Calculated properties

Ga₈P₇Sb in Cm, #8, uniaxially strained by +4.5% along [010] by PET-OMat-S (machine-learned potential) -> cell volume per atom 22.4 Å³ per atom
WMo2 in Fmmm, +1% uniaxial strain along [010] by MACE-MPA-0 (machine-learned potential) -> cell volume per atom 15.9 Å³ per atom
LiMnAsO₄ in I4̄, #82 by GGA-PBE -> cell volume per atom 14.1 Å³ per atom
Ge₂Sn₂S₃Se in Pm, #6, at p = 2 GPa by GGA-PBEsol -> cell volume per atom 21.4 Å³ per atom